Calculated properties

Calculations on the reaction C2H2(g) → C2H2* (addition to dangling bonds; one C atom bonds to the bare site) at a bare Si atom on otherwise H-covered 3C-SiC(001)-2×1 (H on an adjacent Si, 1.52 nm² surface cell) with r²SCAN+rVV10 yield a d(C–Si) at the TS (bond formed) of 2.72 Å and a lower bound on ν<sub>imag</sub> at the transition state of 203 cm-1.